Compound, Method, Remark, Thermochemical onset at 0 K [eV]
gas-phase dissociative ionization e⁻ + WO(OMe) → WO⁺ + OCH3 + 2 e⁻, B2GP-PLYP-D3(BJ)//ωB97X-D3(BJ), not checked against measurements, 12.32